First-principles data

According to PBEsol + Boltzmann transport with a constant mean free path, Cu4Bi5S10 [C2/m, #12] (r2SCAN structure, axes b < c < a) (remark: the same calculation in r2SCAN missed its lab check; so anisotropic that a polycrystal's value can lie far from the mean) has an apparent carrier density 1/(e·abs(⟨RH⟩)) at 295 K of 0.380 ×10²² cm⁻³ and a Hall mobility per nm of mean free path at 295 K of 2.62 cm²/(V s).

According to r²SCAN+rVV10, rutile TiO2 with 2 Ti replaced by Al and 1 oxygen vacancy in a supercell of 16 formula units (lowest arrangement found, stress-free, space group Fmm2, the ideal rutile cell's axes a ≤ b) (remark: not checked against measurements) has a unit-cell edge length a of 4.568 Å, a unit-cell dimension b of 4.568 Å, a unit-cell dimension c of 2.941 Å, a cell volume per formula unit of 30.68 Å3 and a largest absolute difference between a cell angle and 90° of 1.1 deg.

At the harmonic transition-state theory on optB88-vdW//rev-vdW-DF2 level, Al–ligand bond scission in adsorbed Al(N(CH3)2)3F yielding surface-bound Al(N(CH3)2)2F and N(CH3)2 fragments on Al/Rh-terminated RhAl(110) (remark: the same calculation in rev-vdW-DF2 missed its lab check on barriers; DFT didn't follow the whole path) shows a log10 of the rate constant of the forward reaction in s⁻¹ at 200 °C of 8.1, a log10 of the rate constant of the forward reaction in s⁻¹ at 300 °C of 8.9, a log10 of the rate constant of the forward reaction in s⁻¹ at 400 °C of 9.4 and a log10 of the reverse rate coefficient in s⁻¹ per surface site at 300 °C, for unit coverages of the reacting species of 4.0.

According to PBEsol, phosphorus diffusing interstitially in 3C-SiC (path: the lowest for long-range travel, charge +1) (remark: a change of spin could lower the barrier; not checked against measurements) has an activation energy for migration of 1.82 eV.

At the a mean-field microkinetic model on RPBE//rev-vdW-DF2 (worse than guessing on published processes) level, CoAl thermal ALD on Al/Co-terminated CoAl(110) using CoH(PF3)4 followed by AlH3(N(CH3)3) (doses: 10 Pa for 2 s then 100 Pa for 10 s, with 5 s purges) (remark: this model missed its lab check; growth from the precursor alone may be false; the cycles deposit an excess of the co-reactant's metal; the co-reactant alone keeps depositing its own metal) shows a net growth per cycle (GPC) of Al at 100 °C of 73 atoms/nm², a net growth per cycle (GPC) of Co at 100 °C of 0.00 atoms/nm², a net growth per cycle (GPC) of Al at 200 °C of 31000 atoms/nm² and a net growth per cycle (GPC) of Co at 200 °C of 0.00 atoms/nm².

At the ωB97M-V//r²SCAN+rVV10 level, AuMe3(PMe3) adsorbed on hydroxylated α-Al2O3(0001), with 15.3 bridging OH per nm² (coverage 0.73 per nm², intact) (remark: not checked against measurements) shows an adsorption energy (negative if bound) of -1.14 eV.

According to rev-vdW-DF2, Rh(cyclo[CH2CH2CHCHCH2CHCHCH]) adsorbed on Rh(211) has a q_ads (Bader) of 0.02 e, a ΔΦ upon adsorption (1 adsorbate per 1.07 nm²) of -1.00 eV and an ω_max of the adsorbate (harmonic) of 3026 cm^-1.

At the binary-encounter-Bethe (BEB) theory on Hartree-Fock orbitals with an ωB97M-V threshold level, gaseous OsOF4 (name: tetrafluorooxoosmium) (remark: not checked against measurements; its ionization threshold is unsure; Hartree-Fock's electronic state may differ from DFT's) shows a total electron-impact ionization cross section at the peak of 8.50 Å² and an electron energy at the peak of the ionisation cross section of 122 eV.